First-principles data

When MoSi2-type Ti2Pd [I4/mmm] is calculated with r2SCAN+SOC, the density of states within about 0.2 eV of the Fermi energy is 0.589 states/eV per atom and the average v_F is 4.478 10⁵ m/s.
We ran r2SCAN on MoIr5RhGa [#47] and found that its volume is 14.2 Å3/atom.